compound  symmetry  functional  remark  result
Ru3Ge7  Im-3m  DFT-r2SCAN  metallic, and in good metals electrons carry most of the heat  Pugh ratio (K/G) 4.81; longitudinal wave speed c$_{L}$ 4.78 km/s; shear wave velocity 1.93 km/s; Debye-averaged speed of sound 2.18 km/s; T$_{D}$ 256 K; glass limit of κ$_{lat}$ 0.75 W m-1 K-1
Mn$_{3}$Se$_{2}$S$_{2}$  No. 2  DFT-r2SCAN  -  Bader partial charge averaged over Mn sites 1.24 e; Bader partial charge averaged over Se sites -0.86 e; Bader partial charge averaged over S sites -1.00 e
SnRh$_{2}$Mg$_{4}$Ge  No. 187  DFT-r2SCAN  -  elastic shear modulus 48.3 GPa; modulus of elasticity 123 GPa; ν 0.28; ρ$_{calc}$ 5.61 g/cm3; inverse volume compressibility 87.8 GPa; universal elastic anisotropy index 0.28
LaRh3Pt2  P6/mmm  DFT-r2SCAN  -  Pt 5d PDOS per atom integrated over occupied states 8.8; normalized first moment of the occupied Pt 5d projected density of states about E$_{F}$ -3.31 eV
YbThGe2O7  C2  DFT-r2SCAN  -  maximum ρλ over the transport axes 278 ×10⁻¹⁶ Ω m²
Ga$_{2}$Y$_{3}$Si$_{3}$  No. 63  DFT-r2SCAN  -  mean imaginary part of the interband dielectric function from 800 to 2500 nm 39
K$_{4}$Br$_{2}$ClF  No. 74  DFT-HSE06  -  computed smallest valence-to-conduction band separation at the same k-point 5.45 eV; computed electronic band gap E$_{g}$ with SOC included 5.37 eV
BiLa$_{6}$Se$_{4}$  No. 63  r2SCAN+rVV10  -  V/N 31 A^3/atom
AlPd$_{9}$La$_{2}$  No. 65  DFT-r2SCAN  -  absorptive part of the interband relative permittivity at 0.5 eV 44; absorptive part of the interband relative permittivity at 0.75 eV 34; absorptive part of the interband relative permittivity at 1 eV 37; absorptive part of the interband relative permittivity at 1.25 eV 36; absorptive part of the interband relative permittivity at 1.5 eV 31; absorptive part of the interband relative permittivity at 2 eV 23
IrS4  P21/c  DFT-HSE06  -  computed electronic band gap E$_{g}$ with SOC included 0.00 eV
Ga$_{3}$Cu$_{2}$La$_{2}$  No. 12  DFT-r2SCAN  -  electric field gradient V$_{zz}$ at La 6.47 ×10²¹ V/m²; EFG asymmetry (La) 0.58; size of the La NMR quadrupolar coupling C$_{Q}$ 32.2 MHz; highest-frequency La NQR line 6.66 MHz; electric field gradient V$_{zz}$ at Cu -1.51 ×10²¹ V/m²; EFG asymmetry (Cu) 0.30
CeGdSe3  Pnma  r2SCAN+rVV10  -  V/N 26 A^3/atom